- InGaZnO₄ (indium gallium zinc oxide) (P2/m), Ag replacing Ga, Ga and Zn ordered in rows, charge -1, spin 1/2, about Cs symmetry, nucleus: O with 1 Ga at 1.82 Å, 2 Zn at 1.92 to 2.13 Å and 1 Ag at 2.22 Å, 2.22 Å from the atom with the most spin, mean of 2 alike: r2SCAN on HSE06 geometries (remark: the sign means little, as η is near 1) eQV_zz/h at the ¹⁷O nucleus 2.90 MHz
- α-Al2O3 (R-3c), vacancy of O, charge +1, spin 1/2, about C2 symmetry, nucleus: O with 4 Al at 1.87 to 1.96 Å, 3.25 Å from the atom with the most spin, mean of 2 alike: r2SCAN on HSE06 geometries eQV_zz/h at the ¹⁷O nucleus 2.59 MHz, spin density integrated over the atom's Voronoi cell 0.039 electrons